DFT results

Crystal	Symmetry	Case	Functional	Remark	Result
ZnCd5SeS3Te2	Cm, No. 8	-3% biaxial strain in the (010) plane	PET-OMAD-S (machine-learned potential)	without LO-TO splitting	ω_max(Γ) 304 cm^-1
SrAg2GeCl6	R3, No. 146	-	B3PW91	-	computed electronic band gap 4.7 eV
Ta2O5	Pmmn, No. 59	+3% uniaxial strain along [010]	r2SCAN meta-GGA	without LO-TO splitting	ω_max(Γ) 959 cm^-1
CoAsO4	C2/m, No. 12	-	r2SCAN+D3(BJ)	-	lattice parameter a 10.21 Å; lattice parameter b 2.824 Å; unit-cell parameter c 4.839 Å; ρ 5.321 g/cm³; ⟨dNN⟩ 1.849 Å; average distance from As to its 6 nearest neighbors 1.862 Å
CsIrS2	P-3m1	-	GGA-PBEsol	-	ε(0) 12
Al2Pt5Sc	I4/mmm, No. 139	on the lattice of YPt5Al2	LDA+U+SOC	-	computed electronic band gap 0.0 eV
CuPd	P4/mmm, No. 123	on the lattice of AuCu	GGA-PBEsol	-	electronic density of states near the Fermi level (within about 0.2 eV) 0.699 states/eV per atom; avg. Fermi velocity vF 4.562 10⁵ m/s
NaFePb2O6	R3	-	HSE06 hybrid DFT	-	maximum spin magnetic moment on a single atom 2.687 μB
Ni4TiZrSi4	Cmmm, No. 65	-	r2SCAN meta-GGA	-	cell volume per atom 13 Å3/atom
Co5NiTi	P4/mmm, No. 123	-	r2SCAN meta-GGA	doubtful; without LO-TO splitting	ω_max(Γ) 299 cm^-1
V2HfSrO8	C2/m, No. 12	-	MS2	doubtful: it includes the strain energy of another functional's geometry	formation energy from the elements -2.8 eV atom⁻¹
Ca2MnTeO6	Fm-3m	-	HSE12	not the ground state	magnetic moment 0.5 μB per atom
AlBAs2	R3m, No. 160	-	CHGNet 0.3.0 (machine-learned potential)	-	lowest q = 0 optical phonon frequency ν_opt (minus sign if imaginary) 71.05 cm^-1
Rb2SCl4IBr	I4mm	-	r2SCAN+D3(BJ)-ATM+SOC	-	formation energy from the elements -1.2 eV atom⁻¹
LiSb3O4Cl2	Amm2, No. 38	-	HSE06 hybrid DFT	-	computed minimum direct band gap 3.489 eV
Rh3Ni3Sc2B4	Cmmm, No. 65	-	HSE06 hybrid DFT	doubtful: the cell and its end members may not have kept one structure	enthalpy of mixing ΔH_mix from the P6/mmm end members ScRh3B2 and ScNi3B2 3.895 meV/atom
Ga2In4P3As3	Pmm2, No. 25	-	r2SCAN meta-GGA	-	formation energy from the elements -0.4 eV atom⁻¹
Mo3FeV4	Fmmm, No. 69	-	HSE06 hybrid DFT	-	formation energy from the elements 0.1 eV atom⁻¹
SnSiO4	P2/c, No. 13	-	GGA-PBEsol	doubtful	hole eff. mass (directional harmonic avg.) 1.959 m0
V2ZrN	Cmmm	-	RPA@r2SCAN	-	formation energy from the elements -0.8 eV atom⁻¹
TiPtCuAl	F-43m	-	DFT-LDA	-	electronic density of states near the Fermi level (within about 0.2 eV) 0.391 states/eV per atom; avg. Fermi velocity vF 2.608 10⁵ m/s
Te2Se	P6_3mc, No. 186	at 6 GPa	DFT-LDA	-	cell volume per atom 25 Å3/atom
Mg4SiGeO8	P3m1, No. 156	-	GGA-PBEsol	-	formation energy from the elements -2.6 eV atom⁻¹
Lu3LaN2Se2F2	Cm, No. 8	+1% biaxial strain in the (010) plane	r2SCAN meta-GGA	-	cell volume per atom 19 Å3/atom